r2SCAN-D4//PBE0-D3(BJ) predicts that the gas-phase reaction Lu(NH2)3 → Lu(NH2)2 + NH2 (remark: not checked against measurements) has a bond dissociation enthalpy at 298 K of 386.9 kJ/mol.
ωB97M-V//PBE0-D3(BJ) predicts that the gas-phase reaction TaBr2 → TaBr + Br (remark: a ground state's spin is unsure; spin-orbit coupling is treated only roughly) has a bond dissociation enthalpy at 298 K of 432.5 kJ/mol, a Gibbs energy of reaction at 298 K and 1 bar of 397 kJ/mol, a Gibbs energy of reaction at 500 K and 1 bar of 371 kJ/mol and a Gibbs energy of reaction at 700 K and 1 bar of 345 kJ/mol.